Crystal & Space group & Method & Volume [Å³/atom] \\
\hline
VPbRbO4 & P21/m, #11 & r²SCAN & 19.6 \\